Calculated properties

Formula	Space group	Case	Functional	Remark	Result	experiment
rhombohedral Sr₂CaGa₃Ge₃H₃	R3, No. 146	-	revPBE+D3(BJ)	-	volume 18.0 Å^3/atom	-
orthorhombic Ti₄C₂TeSe₃	Amm2, No. 38	-	PET-MAD-S 1.6 (machine-learned potential)	doubtful: it includes the strain energy of another functional's geometry	formation energy from the elements -0.79 eV/atom	-
Sb3GaSe4Te2	Cm	-	PBE+D3(BJ)	-	mean layer spacing 9.468 Å	-
tetragonal Ta-Nb-W compound TaNbW₃	I4mm, No. 107	-	PBE	-	formation energy from the elements -0.09 eV/atom	-
tetragonal aluminum	I4/mmm, No. 139	-	LDA	-	compression modulus 83 GPa	Al (Fm-3m): bulk modulus 75 GPa (293 K)
tetragonal LiSbSe₂	I4₁/amd, No. 141	-	PET-OMat-S (machine-learned potential)	-	volume 23.3 Å^3/atom	-
orthorhombic tantalum(V) oxide	Cmmm, No. 65	nitrogen on the oxygen site (site 3 of 3), with 5% nitrogen	AM05	-	theoretical largest gap near EF 1.280 eV; theoretical E_gap (HOMO-LUMO) 0.774 eV	undoped Ta2O5 (phase not stated): band gap 3.9 eV
rhombohedral gallium scandium oxide (GaSc₃O₆)	R3̄, No. 148	neutral oxygen-site vacancy, 40-atom host supercell, chemical potentials taken from the elemental phases	SevenNet-0+D3(BJ) (machine-learned potential)	-	ΔEf 6.18 eV	-
orthorhombic Mg-Al-Zn compound Mg₅Al₂Zn	Amm2, No. 38	-	SevenNet-l3i5 (machine-learned potential)	-	formation energy from the elements 0.00 eV/atom	-
rhombohedral aluminum niobium nitride (AlNbN₂)	R3̄m, No. 166	(112̄0) surface, 5.7 Å thick film	PBE	-	mean density of states in a window of roughly ±0.2 eV centred on EF 0.442 states/eV per atom	-
monoclinic titanium iron nickel oxide (TiFe₂Ni₃O₈)	C2/m, No. 12	-	CHGNet 0.3.0 (machine-learned potential)	-	compression modulus 124 GPa	-
monoclinic GeSiO₄(0 1 0) slab	P2₁/c, No. 14	4.3 Å thick film	SevenNet-0 (machine-learned potential)	-	surface formation energy 0.78 J m⁻²	-
ScInN2	P3m1	(11-20) surface, 3.6 Å film	B3LYP+D3(BJ)-ATM	-	electron affinity (EA) 2.43 eV	-
orthorhombic platinum palladium nickel silicide (PtPd₂Ni₃Si₃)	Amm2, No. 38	(0 1 0) surface, 5.3 Å thick film	PBE	-	surface formation energy 1.64 J m⁻²	-
rhombohedral InGaSSe	R3m, No. 160	iodine on the sulfur site (next to 3 In), 1 in every 8 substituted	r²SCAN+D3(BJ)	-	substitution energy 1.58 eV	-
tetragonal titanium telluride (Ti₅Te₄)	I4/m, No. 87	neutral titanium self-interstitial, 27-atom supercell, Te-rich conditions	LDA	doubtful: it includes the strain energy of another functional's geometry	ΔEf 2.51 eV	-
hexagonal WSeTe	P6₃mc, No. 186	nanosheet, 1-layer	LDA	doubtful	VBM depth below vacuum 4.87 eV	-
hexagonal lanthanum aluminum iodide (La₂Al₂I)	P6₃/mmc, No. 194	neutral iodine-site vacancy, 30-atom host supercell, chemical potentials taken from the elemental phases	r²SCAN	-	ΔEf 4.20 eV	-
monoclinic zirconium tin sulfide (ZrSnS₄)	P2/m, No. 10	nanosheet, 2 layers thick	LDA	-	VBM depth below vacuum 6.71 eV	-
orthorhombic magnesium metavanadate	Amm2, No. 38	neutral oxygen-site vacancy (2-fold site), supercell of 36 atoms	PBEsol	-	largest displacement of a host atom 0.485 Å	-
monoclinic hafnium zirconium nitride (Hf₃Zr₂N₅)	C2/m, No. 12	scandium on the zirconium site, 1 in every 6 substituted	PBEsol	-	mean density of states in a window of roughly ±0.4 eV centred on EF 0.300 states/eV per atom	-
monoclinic Ge₃Si₃N₈	Cc, No. 9	neutral nitrogen-site vacancy (site 2 of 8), 28-atom host supercell, chemical potentials taken from the elemental phases	MS2	doubtful: it includes the strain energy of another functional's geometry	ΔEf 4.62 eV	-
CuAu-ordered InGaP₂	P4̄m2, No. 115	-	LDA	doubtful: it includes the strain energy of another functional's geometry	formation energy referenced to the F4̄3m phases of InP and GaP 25.21 meV atom⁻¹	-
LuGaO3	R3c	-	PBE+D3(BJ)	doubtful	hole effective mass (harmonic mean over directions) 5.520 mₑ	-